crystal; symmetry; system; theory; workfunction [eV]
MnCo₄Ge₆; I4̄2m, No. 121; (101) slab, Co termination above Ge; r2SCAN; 4.25
LaMgFe₂Al₇; Pbam, No. 55; (010) slab, Al termination above LaAl₂; r2SCAN; 4.09
La₂NiPd₃Ga₂; P3m1, No. 156; (0001) slab, Pd termination above Ga, Pd, La and Pd; r2SCAN; 4.43
Gd2Au2Sn; P4/mbm; (201) surface, ending in Au over Gd; r2SCAN; 3.48
Y₅Sb₃; P6₃/mcm, No. 193; (101̄0) slab, Sb termination above Y; r2SCAN+rVV10; 3.87
Pt₆B; C2/c, No. 15; (110) slab, Pt termination above B, Pt and Pt; r2SCAN; 5.43
Pt8Al21; I41/a; (110) surface, ending in Al over Pt, Al, 2 Al (out of 3 Al) and Pt; r2SCAN; 4.25
ScFeGe; P-62m; (11-21) surface, ending in Fe over Ge; r2SCAN; 4.19